Calculated properties

Compound & Symmetry & Theory & ΔEf [eV atom⁻¹] & measured \\
\hline
Nb2O5 (niobium oxide) & Cm, No. 8 & MACE-MPA-0 (machine-learned potential) & -2.66 & Nb2O5 (phase not stated): formation enthalpy -1905 kJ/mol (298 K) \\